Calculated properties

Q: What does DFT-r2SCAN give for Gd2CoGa8 (P4/mmm, #123)?
A: The rigidity modulus is 55.9 GPa and the Young modulus is 137 GPa.

Task: estimate the DFT-r2SCAN result for Li2PdGa (F-43m, #216).
Answer: rigidity modulus 30 GPa and Young modulus 80 GPa

Q: What does r2SCAN+rVV10 give for IrTeI (F-43m, #216)?
A: The rigidity modulus is 20 GPa and the Young modulus is 51 GPa.

Q: What does DFT-r2SCAN give for AgAu (Pmma, #51)?
A: The rigidity modulus is 31 GPa and the Young modulus is 86 GPa.

Task: estimate the DFT-r2SCAN result for YOs2B2 (Fddd).
Answer: rigidity modulus 61 GPa and Young modulus 166 GPa

Q: What does r2SCAN+U give for BeMoO4 (beryllium molybdate) (P3121, #152)?
A: The rigidity modulus is 20.9 GPa and the Young modulus is 43.4 GPa.

Task: estimate the DFT-r2SCAN result for EuTa2O6 (P4/mmm).
Answer: rigidity modulus 96 GPa and Young modulus 252 GPa

Q: What does r2SCAN+rVV10 give for RbCuBr3 (I4/mcm, #140)?
A: The rigidity modulus is 9 GPa and the Young modulus is 24 GPa.

Task: estimate the DFT-r2SCAN result for KMgSn (P4/nmm, #129).
Answer: rigidity modulus 10 GPa and Young modulus 26 GPa

Task: estimate the DFT-r2SCAN result for V5Be2B4 (Immm, #71).
Answer: rigidity modulus 148 GPa and Young modulus 360 GPa

Q: What does DFT-r2SCAN give for CaTi2O4 (Cmcm)?
A: The rigidity modulus is 98 GPa and the Young modulus is 253 GPa.

Q: What does DFT-r2SCAN give for LiLuPb (P63mc, #186)?
A: The rigidity modulus is 45.8 GPa and the Young modulus is 108 GPa.